Calculated properties

Formula; Symmetry; Case; Theory; Remark; Result
CsCl-type RuSi; Pm-3m; -; DFT (PBEsol); not checked against measurements; squared Drude plasma energy 32.8 eV²
process POF(g) + e⁻ → PF(g) + O⁺(g) + 2e⁻; -; -; ωB97M-V//ωB97X-D3(BJ); "not checked against measurements; unsure, as CCSD(T) disagrees"; thermochemical threshold energy at 0 K 20.94 eV
α-aluminum oxide; R3̄c; complex of an O-site vacancy and substitutional Si on the Al site, ground-state structure at each charge state q; DD-r2SCAN; not checked against measurements; "transition level above valence band (-1/-2) 8.11 eV; pressure coefficient of the transition level's height above the valence band (-1/-2) 32 meV/GPa; pressure coefficient of the transition level's depth below the conduction band (-1/-2) 18 meV/GPa"
Al; Fm-3m; cleavage through a sheet of P on Al sites in the (111) plane, 3.63 P per nm² or 1 per 4 primitive cells of the plane, neutral cell, cut between atomic planes 2.30 Å apart; DFT (r2SCAN); not checked against measurements; relaxed work of separation (both faces together) 1.364 J/m²
a-SiO_x with x = 1.75 (simulation cell: Si₄₀O₇₀); -; reaction Si-O + NH3 → Si-NH2 + H-O of one molecule with one Si-O bond, a 1.63 Å bond chosen as representative, in a 144° Si–O–Si bridge, with 3 O and 1 Si on the attacked Si and 2 Si on the leaving O; PBE0-D3(BJ) on r2SCAN+rVV10 geometries; "not checked against measurements; the glass is a bond-switching model"; energy of the molecule beside the bond before it reacts (relative to the free gas and the empty glass) -0.50 eV
the reaction CCHN* → CHC* + N* on Al/Ni-terminated NiAl(110); -; -; optB88-vdW//rev-vdW-DF2; the same calculation in rev-vdW-DF2 missed its lab check; activation barrier from the adsorbed reactant 1.30 eV
P_Al substitution at the CSL Σ9 (221)[11̄0] symmetric tilt boundary in RuAl (CsCl structure); -; 1 solute atom per 0.80 nm²; DFT (r2SCAN); not checked against measurements; "Rice-Wang change in the work of separation per solute atom (negative if embrittling) (solute at its most stable site on either fracture surface) -0.31 eV; change in the work of separation per area (solute at its most stable site on either fracture surface) -0.06 J/m²; free-surface segregation energy from a substitutional site in bulk RuAl (negative if bound) (solute at its most stable site on either fracture surface) -0.94 eV"
the gas-phase dissociative electron attachment e⁻ + Ga(SMe)3 → Ga(SMe)2⁻ + SMe; -; -; PBE0-D3(BJ)//ωB97X-D3(BJ); not checked against measurements; thermochemical threshold energy at 0 K 1.13 eV
gallium(III) nitride; -; interstitial N, q = -1, point group Cs; PBEsol at r2SCAN's lattice; -; bond length N-N (at the defect) 1.437 Å
interstitial H in amorphous In-Ga-Zn oxide (In:Ga:Zn = 10:1:1); -; 177-atom sample no. 4; DFT (r2SCAN); "a learned potential made the glass; not checked against measurements; the RPA puts such levels lower in energy"; "transition level below conduction band (+1/-1, between each charge's most stable site, counting only the hydride at -1) -1.31 eV; transition level below conduction band (+1/-1, between each charge's most stable site) -1.05 eV"
amorphous InGaZnO₄; -; "Zn atom (bonded to 4 O; 2.55 Å from the defect) at an O vacancy holding one H (charge -1; as H on metal; the missing O was bonded to 1 In, 1 Ga and 1 Zn; nearest metals In at 1.6 Å, Ga at 1.7 Å, Zn at 2.5 Å, Zn at 2.7 Å and Ga at 3.7 Å)"; LAK on r2SCAN geometries; "such values missed their lab check; a learned potential made the glass; metals trap two of the electrons, and in HSE06 such forms are almost never as stable as charge +1"; quadrupole coupling C_Q of ⁶⁷Zn 35.1 MHz
the reaction MoO2(acac)2* + O* → MoO2(acac)* + CH3C(O)2CHC(CH3)O* on Mo(110); -; acac: acetylacetonate; optB88-vdW//rev-vdW-DF2; "the same calculation in rev-vdW-DF2 missed its lab check; the saddle has no imaginary mode on a rigid slab"; activation barrier from the separately adsorbed reactants 1.65 eV
amorphous In-Zn-O with In:Zn = 1:3; -; O atom (bonded to 2 In and 2 Zn at 1.94 to 2.18 Å), quenched sample no. 2, free of defects; LAK on r2SCAN geometries; "such values missed their lab check; a learned potential made the glass"; quadrupole coupling C_Q of ¹⁷O 2.19 MHz
wurtzite Al0.75Sc0.25N with Y on 2.08% of the cation sites; -; stress-free, one quasi-random Al35Sc12YN48 cell; r2SCAN+rVV10; -; "mean Born effective charge of Al (perpendicular to c) 2.61 e; mean Born effective charge of Al (along c) 2.73 e; mean Born effective charge of Sc (perpendicular to c) 2.98 e; mean Born effective charge of Sc (along c) 3.25 e; mean Born effective charge of Y (perpendicular to c) 3.24 e; mean Born effective charge of Y (along c) 3.25 e"
amorphous In-Ga-Zn oxide (In:Ga:Zn = 1:3:2); -; "In atom (bonded to 6 O; 3.61 Å from the defect) at an O vacancy holding two H (charge +2; as one H on metal and a hydroxyl; the missing O was bonded to 2 In, 1 Ga and 1 Zn; nearest metals Ga at 1.7 Å, In at 2.2 Å, Zn at 2.6 Å, In at 2.7 Å and Ga at 3.7 Å)"; DFT (r2SCAN); "such values missed their lab check, which had only other elements; a learned potential made the glass"; "quadrupole coupling C_Q of ¹¹⁵In 231 MHz; field-gradient asymmetry η 0.82"
alpha-quartz SiO2; P3221; C on O's site next to C on O's site, charge +1, spin 1/2, about C1 symmetry, nucleus: O with 2 Si at 1.57 to 1.64 Å, 2.87 Å from the atom with the most spin; hybrid DFT (HSE06); this charge is never the stable one; "isotropic ¹⁷O hyperfine coupling a -2.97 MHz; axial ¹⁷O hyperfine coupling b (A∥ = a + 2b) -6.82 MHz; quadrupole coupling eQVzz/h of ¹⁷O -4.88 MHz; field-gradient asymmetry η 0.45; net spin on the atom (in its Voronoi cell) 0.037 electrons; net s spin on the atom (in its PAW sphere) 0.001 electrons"
adsorption structure of MoF₆ on bare, non-hydroxylated β-Ga₂O₃(010); -; molecularly adsorbed at 0.73 per nm²; r2SCAN+rVV10; "partly dissociated, with a bond stretched by over 18%; the surface is metastable, as it has a lower form; at best metastable, as a reacted form is lower in r2SCAN+rVV10; a bond of the surface opens"; "shortest bond from adsorbate F to surface Ga 1.83 Å; shortest bond from adsorbate Mo to surface O 1.73 Å; largest change in Mo-F bond length on adsorption 0.344 Å"
polar o-HfO₂ with 6.25% of the cations replaced by Y and 1.56% of the O sites left vacant as compensation; -; (111) thin film under +1% biaxial strain, one quasirandom Hf₃₀Y₂O₆₃ supercell; DFT (PBEsol); not checked against measurements; "mean static permittivity (at fixed strain) 23.6; static permittivity normal to the film (at fixed strain) 22.5; mean optical permittivity 5.06; static permittivity along the long axis a (at fixed strain) 20.6; static permittivity along b (at fixed strain) 25.5; static permittivity along the polar axis c (at fixed strain) 24.7"
the aqueous cleavage of the Si-Si bond of Si(SiH3)F2-SiH3 (a cluster model of silicon) by HF; -; 3 further explicit waters, etchant at 1 mol/L, associative path; PBE0-D3(BJ)/SMD//B3LYP-D4; this method missed its lab check; "Gibbs energy of the reactant complex relative to the separated reactants (25 °C) 29.6 kJ/mol; Gibbs energy of the first transition state relative to the separated reactants (Si-F forms and H transfer, 25 °C) 27.0 kJ/mol; Gibbs energy of the intermediate relative to the separated reactants (adduct, 25 °C) 21.3 kJ/mol; Gibbs energy of the second transition state relative to the separated reactants (Si-Si breaks and 2 H transfers, 25 °C) 78.1 kJ/mol; Gibbs energy of the product complex relative to the separated reactants (25 °C) -74.5 kJ/mol"
an isolated pair of neutral Cd and La atoms; -; lowest electronic state found, relative to the separate atoms; scalar-relativistic CCSD(T); not checked against measurements; "interaction energy (1.6 Å apart) 27.85 eV; interaction energy (1.8 Å apart) 14.17 eV; interaction energy (2 Å apart) 7.402 eV; interaction energy (2.4 Å apart) 1.667 eV; interaction energy (2.6 Å apart) 0.670 eV; interaction energy (2.8 Å apart) 0.201 eV"
adsorbate-free AlN(101̄0); -; "etch step *AlCl + HCl(g) → *AlCl-Cl + H (on 1 N) (HCl splitting its H-Cl bond; once the site has reacted with 1 HCl), 0.93 nm² surface cell"; rev-vdW-DF2//r2SCAN+rVV10; "not checked against measurements; a barrierless path may exist; a higher saddle may lie on the way; the saddle covers only a later part of the step"; "activation barrier (from the start of the path) 0.26 eV; transition-state energy (relative to the separated reactants) -2.74 eV"
SiMe3Cl adsorbed on bare rutile TiO2(110); -; coverage 0.87 per nm², reacted: split into SiC3H9 (on O) and Cl (on Ti), 1 Si-Cl bond opened; RPBE-D3//r2SCAN+rVV10; "not checked against measurements; depends on the slab's thickness; other products may be lower"; reactive adsorption energy from the gas (negative if exothermic) -1.53 eV
gaseous SiMe2(OMe)⁺; -; singlet, cation of: methoxodimethylsilicon; ωB97X-D3(BJ); -; "Hirshfeld charge on the Si atom 0.74 e; Hirshfeld charge on each methyl ligand 0.11 e; Hirshfeld charge on the methoxo ligand 0.05 e"
one added water molecule (whole or as two hydroxyls) in amorphous In-Ga oxide (In:Ga = 3:1); -; at a site beside a void where it rests at charge 0 as two hydroxyls, with O bonded to Ga at 2.17 Å, In at 2.21 Å, In at 2.29 Å, and O bonded to In at 2.16 Å, In at 2.19 Å, In at 2.35 Å; DFT (r2SCAN); "a learned potential made the glass; not checked against measurements, and a related check on crystals missed; one site in one model"; energy as two hydroxyls less that as the whole molecule -1.76 eV
Co(0001) with an adatom; -; reaction Co* + 2 HCl(g) + 2 NH3(g) → CoCl2(NH3)2(g) + H2(g) at the added Co atom (originally bonded to 3 Co), 1.31 nm² cell; RPBE//r2SCAN+rVV10; "not checked against measurements; another spin state is close in energy"; overall reaction energy per atom removed -1.54 eV
breaking of the Si-C bond in a cluster model of SiC or SiCO, Si(OH)₂F-CH₂SiH₃, by H2O in the aqueous phase; -; +3 explicit H2O, pure H2O, associative; LC-ωPBE-D3(BJ)/SMD//B3LYP-D4; "this method missed its lab check; in ωB97M-V/SMD it lies below a neighboring minimum, so is no barrier from that side"; Gibbs energy of the first transition state relative to the separated reactants (Si-O forms and 3 H transfers, 25 °C) 76.5 kJ/mol
gas-phase reaction Si(NHiPr)(OMe)3 → SiH(OMe)3 + HN=CMe2; -; -; ωB97M-V//PBE0-D3(BJ); not checked against measurements; "reaction enthalpy at 298 K 155.8 kJ/mol; Gibbs energy of reaction at 298 K and 1 bar 100 kJ/mol; Gibbs energy of reaction at 500 K and 1 bar 60 kJ/mol; Gibbs energy of reaction at 700 K and 1 bar 21 kJ/mol"
clean (100) surface of TiN; -; "MoO2Cl2 adsorbed on a full inhibitor layer of 1,2,4-triazole (bound by triazole → C2H2N3* + ½ H2; 5.6 per nm²), less one molecule per cell,, 1.78 nm² supercell"; r2SCAN+rVV10; -; "shortest distance from the molecule's Cl to the surface's Ti 2.45 Å; shortest distance from the molecule's Mo to an inhibitor's N 2.17 Å; shortest distance from the molecule's O to the surface's Ti 1.87 Å; height of the precursor's Mo above the undisturbed layer's top heavy atom -0.4 Å; net Bader charge of the adsorbed molecule -0.68 e"
single W-for-Al substitution 2.2 Å under the mixed Al–Rh termination of RhAl(110); -; -; RPBE on rescaled rev-vdW-DF2 geometries; the same calculation in rev-vdW-DF2 missed its lab check on pure metals; "substitution energy (W taken from solid W, Al returned to solid Al) 2.62 eV; segregation energy (from the like site 4.3 Å deep, negative if this site is favored) -0.63 eV"
dissociative attachment process e + GeBrI₂ → Br⁻ + GeI₂ in the gas phase; -; -; PBE0-D3(BJ)//ωB97X-D3(BJ); not checked against measurements; thermochemical threshold energy at 0 K -1.48 eV
aqueous [Al(C5H7O2)2(H2O)2]⁺; -; "octahedral, singlet, ligand bound by 4 carbonyl O; ligand, in any protonation state: acetylacetonate"; ωB97M-V/SMD//B3LYP-D4 with 12 explicit outer waters; a structure keeps a stray imaginary mode; total intrinsic atomic orbital charge on the outer waters 0.25 e
β-Si3N4(10-10) with 4.5 NH2 and 4.5 NH per nm²; -; etch step (*N)3Si(NH2) + HF(g) + HF(g) → (*N)2SiF(NH2) + *NH + HF(g) (HF breaking the Si-N back bond, with a second HF as the proton's relay), 1.32 nm² cell; r2SCAN+rVV10; "this method missed its lab check on barriers; a higher saddle may lie on the way; a lower path may exist; the saddle covers only a later part of the step; the saddle covers only part of the step"; reverse barrier (from the adsorbed products) 1.52 eV